Computed values

formula; case; functional; remark; core-level Ni 2p3/2 binding-energy shift (relative to Ni bonded to 4 C in gaseous Ni(CO)4, after adding the adsorbate-free surface's work function) [eV]
clean NiSi(010) slab (Miller indices referred to the Pnma cell with b shortest); Ni atom (bonded to 8 C) of intact adsorbed NiCp2, coverage 0.89 × 10¹⁴ cm⁻²; PBEsol ΔSCF on r²SCAN+rVV10 geometries; "not checked against measurements; the thin slab distorts; the surface is metastable, as it has a lower form; partly dissociated, with a bond stretched by over 18%; a charge-transfer final state, so the main line may lie higher; less sure for a transition metal in a compound"; -3.83